First-principles data

| formula | case | theory | remark | summed infrared intensity of their stretches (after the step, field normal to the surface) [km/mol] |
|---|---|---|---|---|
| Ge(111):H | those unreacted Ge-H bonds that were held in place (8 per cell) around the step AsH3(g) + H* → AsH2* + H2(g) (at a surface Ge atom), lateral cell size 1.2 nm² | finite-field PBEsol | not checked against measurements; the product may have lower forms; each bond is taken as a local mode | 144 |
| OH-functionalized Si(111) surface with one group bonded to each top-layer Si | those unreacted O-H bonds that were held in place (4 per cell) around the step O-H* + SiMe3(NMe2) → O-SiMe3* + HNMe2, lateral cell size 1.2 nm² | finite-field PBEsol | not checked against measurements; an idealized termination; the product may have lower forms; each bond is taken as a local mode | 43 |